Computed values

[r2SCAN] CoMn2Pb3 (Cmmm): density = 9.93 g/cm³, energy above competing phases = 267 meV/atom, cohesive energy = 3.11 eV/atom, states at Fermi level = 0.49 per eV per atom
[r2SCAN] Y4Pt3Ga (Pm): density = 9.31 g/cm³, energy above competing phases = 24 meV/atom, cohesive energy = 5.73 eV/atom, states at Fermi level = 0.61 per eV per atom
[r2SCAN+rVV10] In2O5Ti (Pnma): density = 6.29 g/cm³, energy above competing phases = -4 meV/atom, cohesive energy = 5.52 eV/atom; vs expt.: density = 6280 kg/m³
[LDA] Hf3N8Zr5 (R-3m): density = 10.03 g/cm³, energy above competing phases = 19 meV/atom, states at Fermi level = 0.31 per eV per atom
[r2SCAN] Ca3Pd6Bi5 (Immm): density = 9.37 g/cm³, energy above competing phases = 26 meV/atom, cohesive energy = 3.61 eV/atom, states at Fermi level = 0.42 per eV per atom
[r2SCAN] LaCuIn5 (P4/mmm): density = 7.52 g/cm³, energy above competing phases = 25 meV/atom, cohesive energy = 3.18 eV/atom, states at Fermi level = 0.43 per eV per atom
[r2SCAN] NaNbO3 (Pna21): density = 4.60 g/cm³, energy above competing phases = -48 meV/atom, cohesive energy = 5.95 eV/atom; vs expt.: NaNbO3 (orthorhombic, Pbcm): density = 4.55 g/cm³
[PBEsol] L12 Pd3Y (Pm-3m): density = 10.15 g/cm³, energy above competing phases = -108 meV/atom, states at Fermi level = 0.52 per eV per atom
[r2SCAN+rVV10] ZnBe2S3 (Cmc21): density = 3.13 g/cm³, energy above competing phases = 12 meV/atom, cohesive energy = 4.25 eV/atom
[r2SCAN] Dy3InN (Pm-3m): density = 9.30 g/cm³, energy above competing phases = -107 meV/atom, states at Fermi level = 0.36 per eV per atom
[B3LYP] OS31Si16 (C2): density = 2.13 g/cm³, energy above competing phases = 81 meV/atom
[r2SCAN] AlO6Sc3 (R-3): density = 3.90 g/cm³, energy above competing phases = -1 meV/atom, cohesive energy = 6.99 eV/atom
[r2SCAN+rVV10] 8H-SZn (P63mc): density = 4.18 g/cm³, energy above competing phases = -570 meV/atom, cohesive energy = 3.34 eV/atom; vs expt.: SZn (phase not stated): density = 4.088 g/cm³ (single crystal, 300 K); SZn (zinc blende, F-43m): cohesive energy = 609 kJ/mol, or 3.16 eV per atom
[r2SCAN] HgGa4As4S (R3m): density = 5.78 g/cm³, energy above competing phases = 13 meV/atom, cohesive energy = 3.05 eV/atom
[HSE06] InS3Sm (Pnma): density = 5.73 g/cm³, energy above competing phases = 80 meV/atom; vs expt.: InS3Sm (orthorhombic, Pbam): density = 5.08 g/cm³ (directly measured density)
[r2SCAN+rVV10] O4SrTe (P21/c), nonmagnetic calculation: density = 5.09 g/cm³, cohesive energy = 4.65 eV/atom
[r2SCAN+rVV10] chalcopyrite GeP2Zn: density = 4.21 g/cm³, energy above competing phases = -46 meV/atom, cohesive energy = 3.49 eV/atom; vs expt.: density = 4.17 g/cm³ (chalcopyrite)
[r2SCAN] Y2Co2O7 (Fd-3m): density = 5.73 g/cm³, energy above competing phases = 21 meV/atom, cohesive energy = 5.79 eV/atom
[HSE06] Fe4O16Rh3TiZn4 (C2/c): density = 6.01 g/cm³, energy above competing phases = 15 meV/atom
[r2SCAN+rVV10] Sc2InTe4 (Cmcm): density = 5.79 g/cm³, energy above competing phases = 85 meV/atom, cohesive energy = 4.08 eV/atom, states at Fermi level = 0.18 per eV per atom
[r2SCAN+rVV10] Pb2BrClF2 (P4/nmm): density = 7.49 g/cm³, energy above competing phases = 1 meV/atom, cohesive energy = 3.78 eV/atom
[r2SCAN+rVV10] PSe2Ti2 (R-3m): density = 4.94 g/cm³, energy above competing phases = 14 meV/atom, cohesive energy = 5.06 eV/atom, states at Fermi level = 0.40 per eV per atom
[r2SCAN] Dy5Si2B8 (P4/mbm): density = 7.51 g/cm³, states at Fermi level = 0.28 per eV per atom
[r2SCAN] BeW2 (I4/mcm), nonmagnetic calculation: density = 16.03 g/cm³, cohesive energy = 6.69 eV/atom, states at Fermi level = 0.305 per eV per atom